r2SCAN+rVV10 gives a surface Ru atom (bonded to 9 Ru, and to Ti and I of the adsorbate; level with the adsorbate-free surface's top heavy atom; one of 3 alike) beside reacted TiI4 (split into I3Ti (on Ru) and I (on Ru)) on bare Ru(0001) (coverage 0.99 per nm²) (remark: other products may be lower) a minimum bond distance r_min(Ru–Ru) of 2.59 Å, a Ru-Ru bond length (max) of 2.84 Å, a bond length between surface Ru and adsorbate Ti of 2.44 Å and a bond length between surface Ru and adsorbate I of 2.86 Å.